{"formula": "hexagonal TiNb2Zn6", "sg": "#191", "case": "neutral titanium antisite on the niobium site (Ti_{Nb}), 27-atom cell", "xc": "r2SCAN", "average nearest-neighbor outward relaxation at the defect site [Å]": -0.003, "greatest distance moved by any host atom [Å]": 0.019}
{"formula": "pyrite-type ZnO2", "case": "indium-on-zinc substitution (In_{Zn}), 1 in 16", "xc": "r2SCAN", "net magnetic moment of the simulation cell (spin only) [μB]": 1, "maximum spin magnetic moment on a single atom [μB]": 0.463}
{"formula": "rhombohedral Al4Zr2C5", "sg": "#166", "case": "ruthenium-on-zirconium substitution (Ru_{Zr}), 1 in 8", "xc": "r²SCAN+SOC", "substitution energy E_sub [eV]": 4.17}
{"formula": "GdCoSi3", "sg": "Fmm2", "xc": "PBEsol", "lattice constant a [Å]": 5.696, "unit-cell parameter b [Å]": 5.699, "lattice constant c [Å]": 9.465, "crystallographic density D_x [g/cm3]": 6.495, "nearest-neighbor distance averaged over all atoms [Å]": 2.355, "mean nearest-neighbour (NN) separation for silicon [Å]": 2.217}
{"formula": "hexagonal PdWP2", "sg": "#194", "case": "(11-20) surface, 8.5 Å film", "xc": "vdW-DF3-opt2", "work function φ [eV]": 5.01}
{"formula": "hexagonal Co3Si", "sg": "#194", "case": "molybdenum-on-cobalt substitution (Mo_{Co}), 1 in 18", "xc": "r2SCAN", "substitution energy E_sub [eV]": 0.41}
{"formula": "tetragonal Cr4Rh4Ni5", "sg": "#87", "case": "(110) surface, 13.0 Å film", "xc": "r2SCAN", "nearest-neighbor distance averaged over all atoms [Å]": 2.473, "slab thickness between the outermost nuclei [Å]": 12.61, "shortest interatomic contact [Å]": 2.441}
{"formula": "monoclinic HfGeSiN4", "sg": "#8", "case": "tin-on-hafnium substitution (Sn_{Hf}) (6-fold site), 1 in 4", "xc": "r2SCAN", "remark": "doubtful", "substitution energy E_sub [eV]": 4.32}
{"formula": "Ga2NAs", "sg": "R3m", "xc": "r2SCAN", "remark": "doubtful", "average DOS within approximately ±0.4 eV of the Fermi level [states/eV per atom]": 0.094}
{"formula": "AgGaSO", "sg": "I212121", "xc": "B1WC", "computed energy gap [eV]": 1.19}
{"formula": "monoclinic VSe2", "sg": "#12", "xc": "MACE-MPA-0 (machine-learned potential)", "remark": "doubtful: it includes the strain energy of another functional's geometry", "E_form [eV atom⁻¹]": -0.68}
{"formula": "monoclinic Mg6TlIn3Ga6", "sg": "#5", "xc": "PBEsol", "volume per atom [Å^3/atom]": 20.5}
{"formula": "ScPS4", "case": "tin-on-scandium substitution (Sn_{Sc}) in a sheet, 1 in 6", "xc": "PBEsol", "ionisation energy [eV]": 5.63}
{"formula": "V2MoCr", "sg": "P4/mmm", "case": "neutral Cr vacancy, 32-atom cell", "xc": "r2SCAN", "average DOS within approximately ±0.4 eV of the Fermi level [states/eV per atom]": 0.937}
{"formula": "tetragonal Ca4La2As3O2", "sg": "#139", "case": "(101) surface, 8.9 Å film", "xc": "PBEsol", "work function φ [eV]": 2.19}
{"formula": "hexagonal Zr6CuTe2", "sg": "#189", "case": "(10-10) surface, 6.6 Å film", "xc": "HSE06", "average DOS within approximately ±0.2 eV of the Fermi level [states/eV per atom]": 0.822}